First-principles data

VHfO4 in P21212 was studied in PET-OMat-S (machine-learned potential) (remark: without LO-TO splitting), where its highest Γ-point phonon frequency equals 751 cm-1.